Calculated properties

| crystal | method | remark | C–O distance in the transition state, breaking bond [Å] | modulus of the imaginary harmonic frequency of the transition structure on a rigid slab [cm^-1] | Q_ads^TS (Bader, net) [e] | ZPE correction to Ea,fwd [eV] |
|---|---|---|---|---|---|---|
| surface reaction CH3C(C)OH_ads → CH3CC_ads + OH_ads over Ru(0001) | rev-vdW-DF2 | - | 2.10 | 297 | -0.81 | -0.09 |
| *CCHCHC(C)O → *CCHCHCC + *O over Ir(211) | rev-vdW-DF2 | the barrier may be far too high, as the path may not begin at the reactant's lowest pose | 1.96 | 379 | -1.27 | -0.05 |